At the r2SCAN level, monoclinic Zr2Nb2MoAl in C2/m shows a mass density of 7.15 g/cm3, a signed distance to the hull of all other phases (positive above) of 67 meV atom⁻¹, a cohesive energy of the solid of 5.76 eV/atom and a DOS at the Fermi level of 1.09 per eV per atom.

At the r²SCAN+rVV10 level, tetragonal SrThSb in I4/mmm shows a mass density of 7.32 g/cm3, a signed distance to the hull of all other phases (positive above) of 47 meV atom⁻¹, a cohesive energy of the solid of 4.60 eV/atom and a DOS at the Fermi level of 0.49 per eV per atom.

According to r²SCAN+rVV10, Li2HfI6 in P-31m has a mass density of 5.34 g/cm3, a signed distance to the hull of all other phases (positive above) of 63 meV atom⁻¹ and a cohesive energy of the solid of 3.21 eV/atom.

According to r2SCAN, monoclinic BiFeS in P21/c has a mass density of 8.15 g/cm3, a signed distance to the hull of all other phases (positive above) of 235 meV atom⁻¹, a cohesive energy of the solid of 3.43 eV/atom and a DOS at the Fermi level of 0.56 per eV per atom.

According to r²SCAN+rVV10, tetragonal RbLiSe in P4/nmm has a mass density of 3.65 g/cm3, a signed distance to the hull of all other phases (positive above) of -53 meV atom⁻¹ and a cohesive energy of the solid of 3.11 eV/atom.

At the r²SCAN+rVV10 level, tetragonal Zr2P3S in P4/nmm shows a mass density of 5.06 g/cm3, a signed distance to the hull of all other phases (positive above) of 38 meV atom⁻¹, a cohesive energy of the solid of 5.55 eV/atom and a DOS at the Fermi level of 0.26 per eV per atom.

According to r²SCAN+rVV10, orthorhombic K4P3 in Cmcm has a mass density of 2.02 g/cm3, a signed distance to the hull of all other phases (positive above) of 6 meV atom⁻¹, a cohesive energy of the solid of 2.57 eV/atom and a DOS at the Fermi level of 0.29 per eV per atom.

According to r2SCAN, monoclinic La3ONS2 in C2/m has a mass density of 5.24 g/cm3, a signed distance to the hull of all other phases (positive above) of 4 meV atom⁻¹ and a cohesive energy of the solid of 6.27 eV/atom.